DFT results

[DFT (r2SCAN)] AlN [P6_3mc], periodically ordered alloy containing 1 Sc_Al per 6 Al lattice sites, wurtzite structure, neutral Al5ScN6 cell of symmetry P31m, in tension along [0001], other stresses relaxed: Cauchy stress at 1% tensile strain = 2.56 GPa, Cauchy stress at 2.5% tensile strain = 6.61 GPa, Cauchy stress at 5% tensile strain = 13.7 GPa, Cauchy stress at 7.5% tensile strain = 20.7 GPa, Cauchy stress at 10% tensile strain = 27.3 GPa, Cauchy stress at 12.5% tensile strain = 32.9 GPa
[RPBE] Si [Fd-3m], periodically ordered alloy containing 1 Se_Si per 16 Si lattice sites, neutral Si15Se cell of symmetry F-43m, in tension along [111], other stresses relaxed (remark: the structure may change to another form before the highest stress): Cauchy stress at 12.8% tensile strain = 12.0 GPa, Cauchy stress at 13.1% tensile strain = 12.2 GPa, Cauchy stress at 13.8% tensile strain = 12.3 GPa, Cauchy stress at 15% tensile strain = 12.6 GPa, Cauchy stress at 15.9% tensile strain = 12.6 GPa, Cauchy stress at 17.5% tensile strain = 12.5 GPa
[DFT-PBEsol] GaAs [F-43m], ordered alloy with Mg on 1 of 8 Ga sites, neutral Ga7MgAs8 cell of symmetry F-43m, in tension along [111], other stresses relaxed: Cauchy stress at 1% tensile strain = 0.87 GPa, Cauchy stress at 2.5% tensile strain = 2.19 GPa, Cauchy stress at 5% tensile strain = 4.37 GPa, Cauchy stress at 7.5% tensile strain = 6.58 GPa, Cauchy stress at 10% tensile strain = 8.61 GPa, Cauchy stress at 12.5% tensile strain = 10.1 GPa